Task: estimate the r2SCAN meta-GGA result for Sr₂Ni₂Zn₁₅ (R3̄m, No. 166).
Answer: unscreened Drude plasma energy 3.93 eV, minimum unscreened plasma energy over polarizations 3.51 eV, lowest bulk plasmon energy 12.09 eV, plasmonic FOM (−Re ε/Im ε) at 633 nm 0.59, opaque-surface solar absorptance α_sol 28 % and visible light transmittance of a 10 nm film 21 %

Q: What does r2SCAN meta-GGA give for BaNiRhSn2 (I-4m2)?
A: The barium 5p occupation number per atom is 6.0, the occupied Ba 5p band centre relative to EF is -13.66 eV, the nickel 3d occupation number per atom is 9.0, the occupied Ni 3d band centre relative to EF is -1.64 eV, the rhodium 4d occupation number per atom is 8.6 and the occupied Rh 4d band centre relative to EF is -2.33 eV.

Q: What does r2SCAN meta-GGA give for filled skutterudite CeFe₄P₁₂?
A: The cerium 5d occupation number per atom is 2.5, the mean energy of the filled cerium 5d states measured from the valence band edge is -4.77 eV, the cerium 4f occupation number per atom is 1.2, the mean energy of the filled cerium 4f states measured from the valence band edge is -1.07 eV, the iron 3d occupation number per atom is 7.1 and the mean energy of the filled iron 3d states measured from the valence band edge is -1.68 eV.

Task: estimate the HSE06 hybrid DFT result for Na3Sr3SbP2 (P-62m).
Answer: calculated energy band gap 1.6 eV